DFT results

| crystal | symmetry | observed | method | density [g/cm³] | cohesive energy [eV/atom] |
|---|---|---|---|---|---|
| Na2TiO3 | Cmc21 | Na2TiO3 (phase not stated): density = 3.19 g/cm³ | r2SCAN | 2.73 | 5.19 |